DFT results

Crystal & Symmetry & Case & Method & Remark & Result \\
\hline
bare W(110) & - & surface W atom (bonded to 10 W, and to C of the adsorbate; level with the adsorbate-free surface's top heavy atom; one of 3 alike) beside the adsorbed product of the step AlMe* → Al* + Me* (earlier: AlMe3 monomer dissociates at its bond to Me, then the fragment gives Me to the face), coverage 0.88 per nm² & PBEsol ΔSCF on r2SCAN+rVV10 geometries & its lab check passed, but had no case like this; the product may have lower forms & W 4f7/2 BE (vs. E_F, one-point calibration to experiment) 31.20 eV; ΔE_B(W 4f7/2) relative to the substrate line -0.19 eV \\
adsorbed I atom on the Ru/Si-terminated RuSi(110) surface (CsCl-type lattice) pre-dosed with 12.3 F per nm² & - & lateral cell area: 0.97 nm² & rev-vdW-DF2 & this method missed its lab check on clean surfaces; the surface itself rearranges; the layer rearranges into a lower form than its reference; the layer has a lower arrangement that the search missed; may include a further rebuilding of the surface & chemisorption or physisorption energy (negative if bound) -2.45 eV; weakening of adsorption relative to the clean surface (positive if weaker) 0.28 eV \\
a-In-Zn-O (cation ratio In:Zn = 1:1) & - & O atom (bonded to 2 In and 2 Zn at 1.91 to 2.42 Å), quenched sample no. 7, free of defects & r2SCAN with semicore states & such values missed their lab check; a learned potential made the glass & electric quadrupole coupling constant C_Q of the O-17 nucleus 2.54 MHz \\
hydroxylated monoclinic HfO2(001), with 7.6 bridging OH per nm², then modified (added HF: 0.9 per nm²) & - & recoil ejection of HfF from the surface, kick along the outward normal to the group HfF as a whole, which has 6 Hf-O bonds to the surface and whose Hf lies 1.90 Å below the highest atom, 1.06 nm² cell at 0 K, one trajectory after a recoil of 18.02 eV, the departing fragment being the kicked atoms with any ligands that hung on them, less any that have broken away & r2SCAN molecular dynamics & may be off, as the trajectory didn't conserve energy well & kinetic energy of the departing fragment along the surface normal at t = 13.3 fs 16.30 eV; kinetic energy of the departing fragment along the surface normal at t = 25.3 fs 14.02 eV; kinetic energy of the departing fragment along the surface normal at t = 40.3 fs 11.38 eV; kinetic energy of the departing fragment along the surface normal at t = 55.3 fs 9.08 eV; kinetic energy of the departing fragment along the surface normal at t = 73.3 fs 7.22 eV; kinetic energy of the departing fragment along the surface normal at t = 93.53 fs 5.54 eV \\
ruthenium at the coincidence-lattice interface of molybdenum (110) with the nitrogen-terminated (0001) face of WC-type TaN & - & solute coverage 1 atom per 1.05 nm², 15:14 coincidence cell, 0.4° rotation, TaN strained 1.4% and -0.7% & RPBE & the same calculation in r2SCAN missed its lab check; an idealized interface, with no sites tried inside the TaN; the fracture surfaces are metastable & Rice-Wang ΔW_sep per solute, solute retained on the cleaved TaN surface (< 0 embrittling) 1.00 eV \\
α-Al2O3 & - & nitrogen substituting for oxygen, net spin moment: 1 μB for charge 0, 0 μB for charge -1 & HSE06 & - & acceptor level (0/1−) above E_v 2.93 eV; acceptor level (0/1−) below E_c 5.18 eV \\
monoclinic ZrO2 & P21/c & titanium-lanthanum pair (Ti_Zr–La_Zr), most stable configuration of each charge state & DD-r2SCAN & not checked against measurements & relaxation volume ΔV_rel of the -2 charge state, Fermi energy at the valence band edge 13.9 Å³; relaxation volume in charge state -2 with the Fermi level at the conduction band minimum 13.3 Å³ \\
the reaction SiH4* + Cl* → SiH3* + HCl* on Ni/Si-terminated NiSi(111) precovered with 6.9 Cl per nm² & - & 1.16 nm² cell & rev-vdW-DF2 & this method missed its lab check on clean surfaces' barriers; the surface itself rearranges; DFT didn't follow the whole path; it binds differently on the clean surface & ΔE_TS relative to the clean surface (gas-phase reference for both) 1.00 eV \\
cluster of 4 niobium atoms on an octahedrally coordinated (1T) PtSe2 monolayer & - & energetically preferred 3D or upright adsorption geometry & r2SCAN+rVV10 & - & minimum Nb-Nb interatomic distance in the cluster 2.46 Å; d_min to surface Se 2.49 Å; cluster charge by Bader (QTAIM) partitioning 2.22 e; Hirshfeld net spin population N↑ − N↓ of the cluster 0.9 μB; cluster adhesion energy referenced to the unrelaxed gas-phase cluster in its supported shape (positive means bound) 6.92 eV \\
reaction Ir(EtCp)(cod)* + O* → Ir(EtCp)* + cyclo[CH(O)CH2CH2CHCHCH2CH2CH]* on Ir(211) & - & cod: 1,5-cyclooctadiene & harmonic transition-state theory on RPBE//rev-vdW-DF2 & an adsorbate's ring lies on the surface, and has nearly left its metal; the barrier may be far too high, as the path may not begin at the reactant's lowest pose; only an estimate, as no saddle converged & log₁₀(k_1/s⁻¹), forward step, per site with θ = 1 for each adsorbed reactant, T = 200 °C -13.1; log₁₀(k_1/s⁻¹), forward step, per site with θ = 1 for each adsorbed reactant, T = 300 °C -8.2; log₁₀(k_1/s⁻¹), forward step, per site with θ = 1 for each adsorbed reactant, T = 400 °C -4.8; log10(k_rev/s⁻¹) at 300 °C, per site at unit coverages -19.7 \\
the second transition state in the aqueous cleavage of the Sc-N bond of Sc(OH)2(H2O)-NHSc(OH)2(H2O) (a cluster model of ScN) by H2O2 (keeping its O-O bond) & - & 3 further explicit waters, etchant at 1 mol/L, a path on which the metal first binds the new group; at this point: Sc-N breaks and H transfer & ωB97M-V/SMD//B3LYP-D4 & - & Sc(central)–N(leaving) Wiberg index 0.13; IAO net charge q(Sc) of the central atom 1.37 e; net atomic charge of the leaving N from IAO population analysis -1.00 e \\
reaction Ru(dmbd)(CO)3* → Ru(CH3C(CH2)C(CH2)CH2)(CO)3* + H* on Al-terminated RuAl(100) precovered with 1.9 CH3CH(CH2)CH3 per nm² & - & 1.61 nm² cell, dmbd: 2,3-dimethylbutadiene & harmonic transition-state theory on rev-vdW-DF2 & this method missed its lab check on clean surfaces' barriers; any barrier to entering the layer is left out; DFT didn't follow the whole path; may be too fast, as any rise to the separated fragments isn't counted & log10 of the reactive sticking coefficient at 300 °C, neglecting site blocking by the layer -5.1 \\
an O vacancy with added S near the interface of amorphous SiO2 on amorphous InGaZnO4 & - & 5.6 Å into the amorphous SiO2 from interface 1 & HSE06 & one site in one model; this method missed its lab check & thermodynamic transition level ε(+1/0) relative to the valence band maximum of amorphous InGaZnO4 2.53 eV \\
TiN & Fm-3m & close-packed B-type step (triangular microfacet) on the Ti-terminated (111) surface, single-height unreconstructed steps separated by 13.8 Å terraces on (332), edge termination ranked second in stability by PBEsol at the centre of the chemical potential window, lowest coordination number 2 on Ti, 0.33 N atoms missing per period with respect to bulk and terraces & PBEsol & - & step relaxation energy per period (unrelaxed minus relaxed) 178 meV; broken-bond count per step-edge repeat length (terrace contribution subtracted, neighbour cut-off 2.53 Å) 2; periodicity L along the step direction 2.98 Å; step height h 2.43 Å \\
TaN & P-62m & iridium interstitial migration & RPBE on r2SCAN geometries & not checked against measurements; may not be converged with the cell's size & solution energy at the highest saddle point, relative to bulk Ir 10.31 eV \\
amorphous In-Ga-Zn oxide (In:Ga:Zn = 3:1:1) & - & O atom (bonded to 2 In and 1 Ga at 1.86 to 2.18 Å) (the higher in coupling of 2 such), defect-free, quenched sample 5 & LAK on r2SCAN geometries & such values missed their lab check; a learned potential made the glass & electric quadrupole coupling constant C_Q of the O-17 nucleus 4.59 MHz \\
galena (PbS) & Fm-3m & Br on S's site & HSE06 + a hydrogenic model with r2SCAN's band mass & spin-orbit coupling matters here, and is left out; this method missed its lab check & donor level (1+/0) above E_v 0.80 eV; donor level (1+/0) below E_c 0.00 eV \\
nitrogen-doped silicon (Fd-3m) with a substitutional dopant concentration of 2.3×10²⁰ cm⁻³ (0.463 at.%) & - & ordered neutral dopants, r2SCAN lattice parameters of the pristine host, site symmetry 3m, spin-orbit coupling neglected & LAK on r2SCAN geometries & not checked against measurements; another form is close in energy, and other methods may prefer it & total magnetic moment per dopant 1 μB; spin magnetic moment at the N site 0.06 μB; magnetic moment on the atoms neighboring N 0.25 μB \\
clean rutile GeO2(110) surface after O → 2 Br exchange at 0.9 O sites per nm² & - & A = 1.07 nm² per surface cell & r2SCAN+rVV10 & sensitive to the slab's thickness & E_v of the slab's upper half relative to E_vac -7.43 eV; lowest unoccupied eigenvalue of the upper half of the slab, aligned to the vacuum level -5.84 eV \\
V_O near an interface of the La-doped HfO2/SiO2/Si(001) stack & - & 4.8 Å into the amorphous HfO2 from interface 2, the first interface of SiO2 with HfO2, total charge 0, reaction: the O vacancy + H2 → 2 H on its cations & HISS & one path at one site in one model; the reactants have a lower arrangement; not checked against measurements & ΔE_IS vs. neutral site + H2(g) -0.03 eV \\
sphalerite-type CdTe & - & germanium substituting for tellurium, at the chemical-potential limit giving the lowest formation energy, Δμ(Ge) = 0 eV, Δμ(Te) = -1.03 eV (elemental references) & r2SCAN+rVV10 with HSE06 band edges & an unsure finite-size correction; not checked against measurements & defect formation energy ΔH_D,q (q = +4, E_F = E_V) 1.71 eV \\
silicon-rich amorphous SiN:H containing 13 at.% hydrogen (modeled as Si52N56H16) & - & reaction Si-H + NH3 → Si-NH2 + H2 of one molecule with one Si-H bond, representative 1.49 Å bond, attacked Si with 1 H, 2 N and 1 Si neighbours, leaving H with 1 Si neighbours & r2SCAN+rVV10 & this method missed its lab check on reaction energies; the glass is a bond-switching model & Gibbs free energy of reaction at 25 °C with the byproduct released to the gas phase and each gas at 1 bar -0.60 eV; Gibbs free energy of reaction at 400 °C with the byproduct released to the gas phase and each gas at 1 bar -0.47 eV; Gibbs free energy of reaction at 900 °C with the byproduct released to the gas phase and each gas at 1 bar -0.35 eV \\
initially bare Al(111), then modified (added Cl: 3.6 per nm²) & - & recoil ejection of AlCl from the surface, kick along the outward normal to the group fragment of 1 Al and 1 Cl as a whole, which has 2 Al-Al and 2 Al-Cl bonds to the surface and whose Al lies 1.65 Å below the highest atom, 0.83 nm² cell at 0 K, one trajectory after a recoil of 2.249 eV, the departing fragment being the kicked atoms with any ligands that hung on them, less any that have broken away & r2SCAN molecular dynamics & - & kinetic energy of the departing fragment along the surface normal at t = 21.87 fs 1.76 eV; kinetic energy of the departing fragment along the surface normal at t = 44.15 fs 0.92 eV; kinetic energy of the departing fragment along the surface normal at t = 102.58 fs 0.03 eV; kinetic energy of the departing fragment along the surface normal at t = 231.14 fs 0.21 eV \\
fluorinated β-phase Ga2O3(010) with 11.6 F per square nanometre & - & ligand transfer F* + GeCl4 → Cl* + GeFCl3, which hands Cl to a top Ga atom (originally bonded to 3 F and 2 O), A = 1.37 nm² per surface cell & HSE06-D3(BJ)//r2SCAN+rVV10 & not checked against measurements; the ligand ends on another atom; the surface is metastable, as it has a lower form & ΔE from the most strongly bound state found to the isolated products 0.95 eV \\
O interstitial near the amorphous Al2O3/amorphous In3GaZn2O8 interface & - & depth 2.4 Å in a-In3GaZn2O8 from interface 1, q = +2: 2 Ga and 1 O neighbours, q = -2: 2 Ga and 1 Zn neighbours & HISS & one site in one model; the defect moves or rebonds away from this site; not converged with the cell's size; the same calculation in HSE06 missed its lab check & U_eff = E(q+1) + E(q−1) − 2E(q) at q = +1 0.90 eV \\
B segregant at the Σ11 (113)[1-10] STGB in fcc Au & - & one segregated atom for every 0.71 nm² of boundary & r2SCAN & only its sign was checked against measurements & Rice-Wang ΔW_sep per solute, no solute migration to a better surface site after cleavage (< 0 embrittling) -0.51 eV; change in work of separation per area, solute retained at the site exposed by cleavage -0.12 J m-2 \\
rhombohedral Sb2Te3 & R-3m & Ag on Sb's site, with the pure elements as reservoirs & HSE06 & an unsure finite-size correction; not checked against measurements & defect formation energy with E_F halfway between the VBM and CBM -0.34 eV; equilibrium charge state for a mid-gap Fermi level -2 e; defect formation energy ΔH_D,q (q = -2, E_F = E_V) 0.14 eV \\
substitutional Ge_(1−x)Mg_x (Fd-3m, x = 3.12%, [Mg] = 1.4×10²¹ cm⁻³) & - & periodic dopants in the neutral charge state, undoped r2SCAN lattice vectors, spin-orbit effects omitted, bottom of the conduction band taken at L & LAK on r2SCAN geometries & not checked against measurements & conduction valley offset ΔE_Γ from the band edge (undoped host) 0.032 eV; doping-induced change in the conduction valley offset E_Γ − E_c 0.014 eV; Δ-valley energy at 0.81 Γ–X relative to the CBM (undoped) 0.301 eV; doping-induced change in the Δ-valley energy (k = 0.81 ΓX) relative to the conduction band edge 0.005 eV \\
W(NtBu)2(NMe2)2 adsorbed on fluorinated wurtzite ZnO(10-10), with 11.9 F per nm² & - & molecular adsorbate, areal density 0.50 nm⁻² & rev-vdW-DF2//r2SCAN+rVV10 & not checked against measurements; the surface is metastable, as it has a lower form; a bond of the surface opens & E_slab+ads − E_slab − E_ads,free -2.01 eV \\
wurtzite AlN & - & oxygen-oxygen pair (O_N–O_N), charge -1, spin 1/2, about C1 symmetry, nucleus: Al with 4 N at 1.85 to 1.90 Å, 5.32 Å from the atom with the most spin & r2SCAN on HSE06 geometries & this charge is never the stable one & aluminum-27 nuclear quadrupole coupling eQV_zz/h -3.07 MHz; spin-up minus spin-down electron count in the atom's Voronoi cell 0.009 electrons \\
gaseous VCl3(NHtBu)⁻ & - & triplet, anion of: (tert-butylamido)trichlorovanadium & ωB97M-V//ωB97X-D3(BJ) & the singlet is spin-contaminated, so the true gap is probably about twice this & singlet–triplet electronic energy gap (E_S − E_T) 0.52 eV \\
P21/c HfO2 with 3.12% of the cations replaced by Y and 3.12% by P & - & σ = 0, single SQS configuration, Hf30YPO64 & r2SCAN+rVV10 & not checked against measurements & shortest axis of the pseudocubic unit cell 5.116 Å; b_pc (a_pc ≤ b_pc ≤ c_pc) 5.157 Å; longest pseudocubic lattice parameter 5.337 Å \\